4H-SiC (P63mc), B_C-Al_Si, 4H polytype, charge +1, spin 1/2, on the hexagonal site of Si and the quasi-cubic site of C, about Cs symmetry, nucleus: C with 4 Si at 1.87 to 1.90 Å, 3.13 Å from the atom with the most spin, mean of 2 alike by DFT-HSE06 (remark: this charge is never the stable one; probably depends on the cell's size) => smallest-magnitude principal value of the ¹³C hyperfine tensor -1.87 MHz, intermediate-magnitude principal value of the ¹³C hyperfine tensor -2.04 MHz, largest-magnitude principal component of the carbon-13 HFC tensor 20.0 MHz, core spin-polarisation contribution to the ¹³C Fermi contact term -8.43 MHz
cubic C (Fd-3m), C_i-As_C, charge +2, spin 1/2, about Cs symmetry, nucleus: C with 4 C at 1.52 to 1.55 Å, 2.29 Å from the atom with the most spin, mean of 2 alike by DFT-HSE06 => smallest-magnitude principal value of the ¹³C hyperfine tensor 25.3 MHz, intermediate-magnitude principal value of the ¹³C hyperfine tensor 26.0 MHz, largest-magnitude principal component of the carbon-13 HFC tensor 41.0 MHz, core spin-polarisation contribution to the ¹³C Fermi contact term -4.53 MHz